Calculated properties

PBE0 gives In<sub>4</sub>P<sub>2</sub>AsSb in #111 a theoretical min. direct gap of 0.955 eV.